formula & symmetry & functional & result \\
\hline
K4W2OCl10 & I4/mmm & r2SCAN+U+rVV10 & rate of change of the band gap with pressure -44.3 meV/GPa; theoretical slope of E$_{g}$ versus the natural logarithm of volume 0.87 eV; theoretical change in the smallest direct energy gap per unit volumetric strain 0.87 eV; log-log slope of magnetic moment versus volume 0.10; bulk modulus −V(∂P/∂V) 19.7 GPa \\
C$_{20}$H$_{13}$ClS & P$\bar{1}$, #2 & r2SCAN+rVV10 & rate of change of the band gap with pressure -104 meV/GPa; theoretical slope of E$_{g}$ versus the natural logarithm of volume 1.12 eV; theoretical change in the smallest direct energy gap per unit volumetric strain 1.24 eV; bulk modulus −V(∂P/∂V) 10.9 GPa \\
GeTa$_{2}$O$_{6}$ & Cc, #9 & r2SCAN & rate of change of the band gap with pressure -3.0 meV/GPa; theoretical slope of E$_{g}$ versus the natural logarithm of volume 0.36 eV; theoretical change in the smallest direct energy gap per unit volumetric strain 0.36 eV; bulk modulus −V(∂P/∂V) 122 GPa \\
minrecordite (CaZn(CO$_{3}$)$_{2}$) & - & r2SCAN & rate of change of the band gap with pressure 24.8 meV/GPa; theoretical slope of E$_{g}$ versus the natural logarithm of volume -2.50 eV; bulk modulus −V(∂P/∂V) 101 GPa \\
AgCuF6 & R-3 & r2SCAN & rate of change of the band gap with pressure 29.3 meV/GPa; theoretical slope of E$_{g}$ versus the natural logarithm of volume -0.81 eV; theoretical change in the smallest direct energy gap per unit volumetric strain -0.28 eV; log-log slope of magnetic moment versus volume -0.62; bulk modulus −V(∂P/∂V) 27.6 GPa \\
Cs$_{2}$NaIrH$_{6}$ (cesium sodium iridium hydride) & P$\bar{3}$m1, #164 & r2SCAN & rate of change of the band gap with pressure 363 meV/GPa; theoretical slope of E$_{g}$ versus the natural logarithm of volume -4.45 eV; theoretical change in the smallest direct energy gap per unit volumetric strain -4.45 eV; bulk modulus −V(∂P/∂V) 12.2 GPa \\
AgCuSe & Cmcm & r2SCAN & rate of change of the band gap with pressure 14.7 meV/GPa; theoretical slope of E$_{g}$ versus the natural logarithm of volume -0.55 eV; theoretical change in the smallest direct energy gap per unit volumetric strain -0.56 eV; bulk modulus −V(∂P/∂V) 37.0 GPa \\
CsNi(CN)$_{2}$Br & I4/mmm, #139 & r2SCAN & rate of change of the band gap with pressure -136 meV/GPa; theoretical slope of E$_{g}$ versus the natural logarithm of volume 3.34 eV; theoretical change in the smallest direct energy gap per unit volumetric strain 2.53 eV; log-log slope of magnetic moment versus volume 0.08; bulk modulus −V(∂P/∂V) 24.6 GPa \\
AcBrCl$_{2}$ & Pm, #6 & r2SCAN+rVV10 & rate of change of the band gap with pressure -11.0 meV/GPa; theoretical slope of E$_{g}$ versus the natural logarithm of volume 0.34 eV; theoretical change in the smallest direct energy gap per unit volumetric strain 1.01 eV; bulk modulus −V(∂P/∂V) 30.6 GPa \\
Mn$_{4}$P$_{6}$N$_{12}$S & I$\bar{4}$3m, #217 & r2SCAN & rate of change of the band gap with pressure -21.5 meV/GPa; theoretical slope of E$_{g}$ versus the natural logarithm of volume 3.30 eV; theoretical change in the smallest direct energy gap per unit volumetric strain 3.30 eV; log-log slope of magnetic moment versus volume 0.15; bulk modulus −V(∂P/∂V) 154 GPa \\
benitoite-type BaTiGe$_{3}$O$_{9}$ & - & r2SCAN & rate of change of the band gap with pressure 37.8 meV/GPa; theoretical slope of E$_{g}$ versus the natural logarithm of volume -3.94 eV; theoretical change in the smallest direct energy gap per unit volumetric strain -4.38 eV; bulk modulus −V(∂P/∂V) 104 GPa \\
BaSr$_{2}$Sb$_{2}$ (barium strontium antimonide) & P$\bar{3}$m1, #164 & r2SCAN+rVV10 & rate of change of the band gap with pressure -136 meV/GPa; theoretical slope of E$_{g}$ versus the natural logarithm of volume 3.17 eV; theoretical change in the smallest direct energy gap per unit volumetric strain -1.16 eV; bulk modulus −V(∂P/∂V) 23.3 GPa \\
FeSi-type RuGe & - & r2SCAN & rate of change of the band gap with pressure 2.7 meV/GPa; theoretical slope of E$_{g}$ versus the natural logarithm of volume -0.50 eV; theoretical change in the smallest direct energy gap per unit volumetric strain -1.02 eV; bulk modulus −V(∂P/∂V) 186 GPa \\
SrAg$_{2}$GeF$_{8}$ & P2/m, #10 & r2SCAN & rate of change of the band gap with pressure -3.2 meV/GPa; theoretical slope of E$_{g}$ versus the natural logarithm of volume 0.13 eV; theoretical change in the smallest direct energy gap per unit volumetric strain 0.13 eV; bulk modulus −V(∂P/∂V) 39.3 GPa \\
C$_{6}$H$_{11}$N$_{2}$O$_{4}$P & P$\bar{1}$, #2 & r2SCAN+rVV10 & rate of change of the band gap with pressure -384 meV/GPa; theoretical slope of E$_{g}$ versus the natural logarithm of volume 3.75 eV; theoretical change in the smallest direct energy gap per unit volumetric strain 0.95 eV; bulk modulus −V(∂P/∂V) 9.8 GPa \\
diyttrium tritelluride & Fddd, #70 & r2SCAN+rVV10 & rate of change of the band gap with pressure -126 meV/GPa; theoretical slope of E$_{g}$ versus the natural logarithm of volume 4.44 eV; theoretical change in the smallest direct energy gap per unit volumetric strain 4.63 eV; bulk modulus −V(∂P/∂V) 35.2 GPa \\